Relaxed structures from a DFT study of Zr at the coincidence interface of Ru(0001) with N-terminated TiN(111)

They can include metastable forms and reference structures, such as a clean host or a free molecule. Learned potentials proposed many of the starting structures, and made any amorphous part.

A slab (N52Ru95Ti39Zr), relaxed in r2SCAN with the first 42 atoms held:
187
Lattice="10.8172 0 0 -5.4086 9.368 0 0 0 32.32" pbc="T T F"
Ti 9.144 0.447 12.426
Ti 2.055 4.119 12.426
Ti -0.004 6.265 12.419
Ti 2.906 6.959 12.419
Ti -2.037 8.423 12.426
Ti 0.85 9.132 12.419
Ti 4.148 1.972 12.506
Ti 7.049 2.635 12.461
Ti -0.861 3.333 12.506
Ti 4.997 4.84 12.461
Ti -2.885 5.514 12.461
Ti 5.874 7.683 12.506
Ti 1.251 1.207 12.551
N 6.66 4.33 13.327
N 5.814 1.442 13.391
N 8.689 2.129 13.389
N 3.739 3.672 13.389
N -1.234 5.041 13.391
N 4.582 6.506 13.391
N -3.267 7.187 13.389
N 2.965 0.698 13.546
N 0.834 2.946 13.546
N 1.654 5.78 13.539
N -0.399 7.939 13.539
N 2.498 8.637 13.539
N 5.362 9.345 13.546
Ru 1.289 4.349 15.199
Ru -1.455 8.971 15.199
Ru 3.919 9.037 15.199
Ru 2.671 1.917 15.264
Ru 5.382 1.933 15.306
Ru 8.087 2.047 15.318
Ru -0.074 2.081 15.264
Ru 3.969 4.234 15.318
Ru 6.66 4.33 15.319
Ru -1.444 4.422 15.306
Ru 2.573 6.64 15.287
Ru 5.222 6.634 15.306
Ru -2.895 6.707 15.318
Ru -0.114 6.713 15.287
Ru -4.252 8.99 15.264
Ru 1.293 9.004 15.287
Zr 7.077 2.645 5.264
N 5.91 1.524 6.396
N 8.632 2.195 6.398
N 6.688 4.217 6.395
N -0.002 0.023 6.486
N 2.931 0.726 6.487
N 0.813 2.87 6.489
N 3.765 3.595 6.533
N -1.262 5.032 6.53
N 1.669 5.764 6.473
N 4.605 6.477 6.479
N -3.335 7.196 6.478
N -0.415 7.958 6.472
N 2.502 8.675 6.524
Ti 4.562 0.234 7.291
Ti -0.4 1.679 7.295
Ti 2.477 2.392 7.284
Ti 0.443 4.567 7.279
Ti 3.326 5.306 7.271
Ti 6.247 6.021 7.28
Ti -1.659 6.754 7.264
Ti 1.243 7.435 7.262
Ti 4.187 8.162 7.274
Ti -3.742 8.89 7.266
Ti 7.52 0.843 7.512
Ti 5.289 3.156 7.514
Ti 8.419 3.931 7.515
N 5.012 4.805 8.748
N -2.92 5.527 8.748
N 5.832 7.69 8.742
N -2.074 8.416 8.737
N 0.828 9.145 8.736
N 9.163 0.492 8.753
N 1.245 1.209 8.761
N 4.164 1.92 8.753
N 7.076 2.65 8.829
N -0.836 3.351 8.755
N 2.066 4.086 8.771
N 0.011 6.259 8.752
N 2.923 6.957 8.752
Ti 2.909 0.756 9.941
Ti 0.801 2.894 9.946
Ti 1.672 5.786 9.912
Ti 4.579 6.481 9.915
Ti -3.292 7.215 9.91
Ti -0.378 7.944 9.909
Ti 5.402 9.357 9.94
Ti 5.825 1.441 9.972
Ti 8.727 2.154 9.977
Ti 3.705 3.612 9.958
Ti 6.661 4.313 9.957
Ti -1.209 5.067 9.951
Ti 2.494 8.623 9.951
N 4.568 0.239 11.143
N 7.493 0.954 11.145
N 5.397 3.129 11.125
N 8.337 3.854 11.124
N 0.426 4.575 11.15
N 3.321 5.295 11.132
N 6.246 6.025 11.104
N -1.656 6.744 11.126
N 1.25 7.443 11.149
N 4.169 8.168 11.143
N -0.398 1.681 11.175
N 2.485 2.393 11.179
N -3.748 8.9 11.16
Ru -0.103 0.439 17.336
Ru 2.597 0.419 17.337
Ru 5.299 0.415 17.345
Ru 8.018 0.431 17.336
Ru 1.263 2.766 17.335
Ru -0.084 5.107 17.346
Ru 2.607 5.104 17.337
Ru -1.457 7.457 17.334
Ru 1.252 7.456 17.334
Ru 3.95 7.471 17.345
Ru -1.434 2.778 17.364
Ru 3.954 2.752 17.364
Ru 6.665 2.777 17.382
Ru -2.811 5.113 17.372
Ru 5.311 5.104 17.373
Ru -4.171 7.465 17.365
Ru -0.091 1.996 19.491
Ru 2.608 1.985 19.489
Ru 5.318 1.986 19.482
Ru 8.02 1.996 19.482
Ru -1.448 4.34 19.497
Ru 1.262 4.33 19.47
Ru 3.965 4.325 19.5
Ru 6.665 4.332 19.493
Ru -2.807 6.675 19.483
Ru -0.1 6.674 19.464
Ru 2.608 6.671 19.465
Ru 5.303 6.67 19.484
Ru -4.159 9.018 19.488
Ru -1.453 9.011 19.47
Ru 1.258 9.019 19.479
Ru 3.958 9.021 19.47
Ru -0.101 0.433 21.637
Ru 2.614 0.433 21.636
Ru 5.312 0.436 21.636
Ru 8.019 0.436 21.632
Ru -1.452 2.769 21.633
Ru 1.256 2.776 21.632
Ru 3.966 2.766 21.634
Ru 6.666 2.772 21.646
Ru -2.806 5.114 21.639
Ru -0.094 5.117 21.636
Ru 2.608 5.116 21.634
Ru 5.32 5.113 21.64
Ru -4.153 7.455 21.631
Ru -1.443 7.459 21.625
Ru 1.257 7.459 21.626
Ru 3.957 7.457 21.628
Ru -4.151 9.02 23.743
Ru -0.084 1.991 23.766
Ru 2.599 1.989 23.766
Ru 5.352 2.013 23.777
Ru 7.981 2.015 23.778
Ru -1.451 4.332 23.769
Ru 1.258 4.341 23.763
Ru 3.966 4.331 23.769
Ru 6.667 4.29 23.782
Ru -2.796 6.689 23.763
Ru -0.088 6.674 23.763
Ru 2.604 6.674 23.764
Ru 5.31 6.689 23.765
Ru -1.455 9.011 23.762
Ru 1.258 9.024 23.766
Ru 3.967 9.011 23.762
Ru -0.081 0.427 25.804
Ru 2.598 0.425 25.805
Ru 5.282 0.416 25.787
Ru 8.054 0.416 25.787
Ru 3.93 2.748 25.787
Ru -1.415 2.75 25.787
Ru 1.259 2.776 25.803
Ru -0.083 5.126 25.819
Ru 2.6 5.121 25.818
Ru -2.802 5.159 25.787
Ru 5.322 5.156 25.786
Ru 1.258 7.446 25.816
Ru -4.149 7.473 25.801
Ru -1.441 7.459 25.8
Ru 3.959 7.458 25.802
